Calculated properties

r²SCAN predicts that NiCoZr3 [C2/m, #12] has a principal component of the electric field gradient at the cobalt site of -3.57 ×10²¹ V/m², a Co quadrupolar asymmetry parameter η_Q of 0.49, a magnitude of e²qQ/h at the Co site of 36.3 MHz, a highest pure quadrupole resonance frequency of cobalt of 7.58 MHz, a principal component of the electric field gradient at the nickel site of -2.17 ×10²¹ V/m² and a Ni quadrupolar asymmetry parameter η_Q of 0.11.